{"compound": "cesium rubidium potassium antimonide (CsRb3K2Sb2)", "space_group": "P3m1", "method": "r2SCAN+rVV10", "distance to the next valence band [eV]": 0.04}
{"compound": "Mn2FeIr intermetallic", "space_group": "I-4m2", "method": "r²SCAN", "site moments (Fe) [μB]": 3.06, "site moments (Ir) [μB]": 0.28}
{"compound": "La3Au7Ga4", "space_group": "C2/m", "method": "r²SCAN", "mean Bader basin volume (La) [Å³]": 21.4, "mean Bader basin volume (Au) [Å³]": 23.7, "mean Bader basin volume (Ga) [Å³]": 15.9}
{"compound": "C20H11F2NO2", "space_group": "P-1", "method": "r2SCAN+rVV10", "volume [Å³ per atom]": 9.8}